At the r2SCAN+rVV10//rev-vdW-DF2 level, the reaction Cu(acac)* → Cu(CH3C(O)CHC(CH2)O)* + H* on Al/Cu-terminated η2-CuAl(001) (axes b < c < a) (acac: acetylacetonate) (remark: the same calculation in rev-vdW-DF2 missed its lab check) shows an activation barrier from the adsorbed reactant of 1.06 eV.

According to r2SCAN on HSE06 geometries, Os at the Ti position (OsTi) in antiferrodistortive strontium titanium oxide (charge +2, spin 1, about C1 symmetry, nucleus: Ti with 6 O at 1.88 to 2.01 Å, 3.94 Å from the atom with the most spin) (remark: some of the distortion may be the host's own) has a net spin on the atom (in its Voronoi cell) of 0.014 electrons.

At the HSE06 on r2SCAN geometries level, an O atom (bonded to 4 Zn; 3.47 Å from the defect) at interstitial H (charge +1; as a hydroxyl; nearest metals Zn at 2.3 Å, Zn at 2.3 Å, Zn at 2.4 Å, Zn at 2.6 Å and Zn at 2.9 Å) in non-crystalline Ga-Zn oxide of metal composition Ga:Zn = 1:5 (remark: such values missed their lab check; a learned potential made the glass) shows a quadrupole coupling C_Q of ¹⁷O of -2.66 MHz.

According to harmonic transition-state theory on rev-vdW-DF2, the elementary step NH₂NH* + * → NH₂* + NH* on Ir(100) (remark: this method missed its lab check on barriers) has a log10 of the forward rate constant in s⁻¹ (200 °C) of 10.3, a log10 of the forward rate constant in s⁻¹ (300 °C) of 10.8, a log10 of the forward rate constant in s⁻¹ (400 °C) of 11.2 and a log10 of the backward rate constant in s⁻¹ (300 °C, per site at unit coverages) of -3.8.

At the PBEsol at r2SCAN's lattice level, N at the O position adjacent to N at the O position (NO–NO) in cubic yttrium(III) oxide (charge +1, C2 symmetry) shows a bond length N-N (at the defect) of 1.373 Å.

According to RPBE//rev-vdW-DF2, the reaction HCN* → CN* + H* on Al/Co-terminated CoAl(110) precovered with 14.3 Al per nm² (0.91 nm² cell) (remark: not checked against measurements) has a reaction energy (each species adsorbed separately) of -0.45 eV.

At the r2SCAN meta-GGA level, a 4H-decorated Si vacancy near the HfO₂/Si(001) interface (3.1 Å into the Si from interface 1, the upper (001) face of Si against HfO2) (remark: one site in one model; includes a wider rearrangement of the stack; its rebonding leaves an atom further out short of a bond; not checked against measurements) shows a binding energy (positive if bound) relative to 4 separate atoms of interstitial H 7.9 Å into the Si (Fermi level at mid-gap of Si) of 8.06 eV.

At the DD-RSH-CAM level, Ir at the C position (IrC) in silicon carbodiimide nitride (Si₂CN₄) in #41 shows a distance from the Ir atom to its nearest neighbour, N (charge +2) of 1.65 Å, a displacement of the Ir atom from the lattice site (charge +2) of 1.05 Å, a distance from the Ir atom to its nearest neighbour, N (charge +1) of 1.68 Å, a displacement of the Ir atom from the lattice site (charge +1) of 1.00 Å, a distance from the Ir atom to its nearest neighbour, N (charge 0) of 1.77 Å and a displacement of the Ir atom from the lattice site (charge 0) of 1.08 Å.

According to ωB97M-V/SMD//B3LYP-D4, the aqueous cleavage of the Hf-O bond of Hf(OH)3-OHf(OH)3 (a cluster model of HfO2) by H3PO4 (no further explicit waters, etchant at 1 mol/L, a path on which the metal first binds the new group) (remark: this method missed its lab check; includes the metal's uptake of water; the metal may hold too few waters; forms with a further bridge, which can be much lower, were left out) has a Gibbs energy of the fifth transition state relative to the separated reactants (Hf-O breaks, 25 °C) of -38.6 kJ/mol and a Gibbs energy of the product complex relative to the separated reactants (25 °C) of -43.1 kJ/mol.

At the HSE06 on r2SCAN geometries level, a Zn atom (bonded to 4 O; 2.36 Å from the defect) at interstitial H (charge +1; as a hydroxyl; nearest metals Zn at 2.4 Å, Zn at 2.5 Å, In at 2.5 Å, Ga at 2.7 Å and In at 2.7 Å) in amorphous oxide with a metal composition of In:Ga:Zn = 2:1:3 (remark: such values missed their lab check; a learned potential made the glass; includes a lasting rearrangement of the glass) shows a quadrupole coupling C_Q of ⁶⁷Zn of -21.5 MHz.

According to HSE06 hybrid DFT, Zr at the Al position adjacent to Y at the Al position (ZrAl–YAl) in aluminium nitride (AlN) (charge -1, spin 1, about Cs symmetry, nucleus: Zr with 5 N at 2.10 to 2.79 Å, part of the defect and with the most spin) (remark: not checked against measurements; sensitive to the k-mesh) has a quadrupole coupling eQVzz/h of ⁹¹Zr of -30.7 MHz and a field-gradient asymmetry η of 0.24.

According to HSE06 hybrid DFT, Os at the Ga position (OsGa) in gallium(III) arsenide (GaAs) (in its lowest form at each charge) has a relaxation volume (charge +1, Fermi level at the valence band top) of -1.9 Å³, a relaxation volume (charge +1, Fermi level at the conduction band bottom) of 16.9 Å³, a slope of the formation energy with tensile biaxial strain in the (001) plane (charge +1, Fermi level at the valence band top) of 10 meV/% and a slope of the formation energy with tensile strain under uniaxial stress along [110] (charge +1, Fermi level at the valence band top) of 5 meV/%.